Calculated properties

1. cubic Li2MgGa in P-43m: r²SCAN ΔE_f -0.3 eV atom⁻¹
2. monoclinic Na14Cu7Ti5Sn2O28 in C2/m: derived from displacements and Berry phases for the dielectric response (r2SCAN+U) lowest polar phonon frequency 145 cm^-1